{"compound": "Tl₂BaCeF₈", "space_group": "Pmmm", "method": "r2SCAN meta-GGA", "ΔE_f [eV per atom]": -3.4}
{"compound": "C₆H₄Cl₈N₂P₄", "space_group": "P2₁/c", "method": "r2SCAN+rVV10", "ΔE_f [eV per atom]": -0.4}